formula & symmetry & functional & DOS at EF [per eV per atom] \\
\hline
Cr2Ru3Ir3 intermetallic & Pm & r2SCAN & 0.71 \\
SmCu2Sn2 intermetallic & P4/nmm & r2SCAN & 0.31 \\
Pa3Cs4Si4O17 & C2/m & r2SCAN & 0.40 \\
Cu3Ag intermetallic & Imma & r2SCAN & 0.28 \\